First-principles data

| Formula | Symmetry | Method | Remark | Result |
|---|---|---|---|---|
| K3PS3 | R3m | TPSS | - | direction-averaged hole mass m_h (harmonic mean) 5.279 m₀ |
| Fr2MgZnI6 | P-3m1 | DFT-PBEsol | - | direction-averaged hole mass m_h (harmonic mean) 0.884 m₀; VRH shear modulus G 4.44 GPa; Young's modulus (Voigt–Reuss–Hill average) 11.94 GPa; highest Γ-point phonon frequency of the simulation cell 233.4 cm⁻¹; ΔH_mix relative to FrMgI3 (P63/mmc) and FrZnI3 (P63/mmc) -0.243 meV atom⁻¹; ν (Hill average) 0.344 |
| Ga3BP3Bi | Amm2 | MGGAC | - | direction-averaged hole mass m_h (harmonic mean) 0.191 m₀ |
| ordered Ba0.5Sr0.5CaSn | Pmn21 | DFT-PBEsol | doubtful: the gap is so narrow that the bands may be inverted | direction-averaged hole mass m_h (harmonic mean) 0.349 m₀ |
| InBN2 | P-4m2 | r²SCAN+rVV10 | - | direction-averaged hole mass m_h (harmonic mean) 0.342 m₀ |
| Rb3Cu2I5 | Immm | AK13 | doubtful | direction-averaged hole mass m_h (harmonic mean) 1.623 m₀ |
| CdGe2Br6 | C2/m | SCAN+rVV10 | - | direction-averaged hole mass m_h (harmonic mean) 1.463 m₀ |
| RbNa2H3 | Immm | DFT-PBEsol | - | direction-averaged hole mass m_h (harmonic mean) 1.717 m₀; VRH shear modulus G 12.68 GPa; Young's modulus (Voigt–Reuss–Hill average) 30.68 GPa; ν (Hill average) 0.209; v_L (polycrystal) 4.084 km s⁻¹ |
| Cd6SSe4Te | P3m1 | mTASK | - | direction-averaged hole mass m_h (harmonic mean) 0.404 m₀ |
| Na2LiBrI2 | Cmcm | DFT-PBEsol | doubtful | direction-averaged hole mass m_h (harmonic mean) 0.816 m₀ |
| LiClF2 | P63/mmc | DFT (LDA) | - | direction-averaged hole mass m_h (harmonic mean) 1.204 m₀ |
| ordered RbZnP0.5As0.5 | P-6m2 | DFT-r2SCAN | - | direction-averaged hole mass m_h (harmonic mean) 0.165 m₀ |
| Be4Si3CN8 | C2 | DFT-r2SCAN | - | direction-averaged hole mass m_h (harmonic mean) 1.177 m₀; highest Γ-point phonon frequency of the simulation cell 1050 cm⁻¹ |
| Y2C3N6 | C2/m | vdW-DF-C09 | doubtful | direction-averaged hole mass m_h (harmonic mean) 1.415 m₀ |
| Li2SiSe2S | Cc | DFT-r2SCAN | doubtful | direction-averaged hole mass m_h (harmonic mean) 2.082 m₀ |
| Sr2LaNbO6 | C2/m | r²SCAN+D3(BJ) | - | direction-averaged hole mass m_h (harmonic mean) 3.112 m₀ |